First-principles data

## MgZnO2 (space group Pmc21), Bi-on-Zn substitution (Bi_Zn), an ordered alloy, in the growth that favours it most, with chemical potentials relative to the elements of 0 eV for Bi and -1.15 eV for Zn
r2SCAN with HSE06 band edges results
remark: the host itself is unstable; the chemical potentials are unsure; not checked against measurements
formation energy with Fermi level at valence band top (charge +1): -1.25 eV
formation energy with Fermi level in mid gap: 0.68 eV

## the reaction SiH2I2* → SiH2I* + I* on Co/Si-terminated CoSi(100) precovered with 20.5 Co per nm², 1.17 nm² cell
harmonic transition-state theory on rev-vdW-DF2 results
remark: this method missed its lab check on clean surfaces' barriers; an adsorbed state may be short-lived; further bonds break past the saddle
log10 of the backward rate constant in s⁻¹ (300 °C, per site at unit coverages): -9.9